Calculated properties

When Ag2 Ba1 F2 Sr1 Te2 (P4mm, No. 99) is calculated with PET-MAD-S 1.6 (machine-learned potential), the lowest optical phonon at the zone centre (negative if imaginary) is 53.29 cm⁻¹.